quartz (silicon dioxide) [P3221], (Ge_Si + C_O) complex, charge -1, C1 symmetry, atom: the defect's C, with 1 Si and 1 Ge as neighbours / DFT-r2SCAN / angle at the carbon atom between its bonds to Si and Ge: 120 °